Calculated properties

r2SCAN gives tetragonal K2SrSnS4 (I-42m) (-1.5% biaxial strain in the (001) plane) an out-of-plane strain ε⊥ for the (001) orientation of 0.416 %.
r2SCAN predicts that BeZn3Te4 (I-42m) (+2% biaxial strain in the (001) plane) has an out-of-plane strain ε⊥ for the (001) orientation of -2.065 %.
r2SCAN gives tetragonal AgAlSiS4 (I-4) (+1% biaxial strain in the (001) plane) an out-of-plane strain ε⊥ for the (001) orientation of -1.290 %.
HSE06 gives tetragonal ScZrTaO6 (P4_2nm) (+2.4% biaxial strain in the (001) plane) an out-of-plane strain ε⊥ for the (001) orientation of -1.352 %.
r2SCAN predicts that tetragonal Ge13C (I-4m2) (+1% biaxial strain in the (001) plane) has an out-of-plane strain ε⊥ for the (001) orientation of -0.693 %.
HSE06 predicts that zircon-type bismuth orthovanadate (+0.75% biaxial strain in the (001) plane) has an out-of-plane strain ε⊥ for the (001) orientation of -0.453 %.
r2SCAN gives tetragonal Cs4TlBr5 (I4) (-0.5% biaxial strain in the (001) plane) an out-of-plane strain ε⊥ for the (001) orientation of 0.153 %.
r2SCAN gives tetragonal LaHg3Al (I4mm) (+1% biaxial strain in the (001) plane) an out-of-plane strain ε⊥ for the (001) orientation of -1.077 %.
r2SCAN gives tetragonal CaAl2Te4 (P4/nbm) (-0.5% biaxial strain in the (001) plane) an out-of-plane strain ε⊥ for the (001) orientation of 0.183 %.
r2SCAN gives chalcopyrite-type ZGP (+2.4% biaxial strain in the (001) plane) an out-of-plane strain ε⊥ for the (001) orientation of -2.120 %.
r2SCAN predicts that tetragonal SrHfO3 (I4/mcm) (+1% biaxial strain in the (001) plane) has an out-of-plane strain ε⊥ for the (001) orientation of -0.487 %.
HSE06 predicts that zircon-type lutetium vanadate (I4_1/amd) (+0.8% biaxial strain in the (001) plane) has an out-of-plane strain ε⊥ for the (001) orientation of -0.433 %.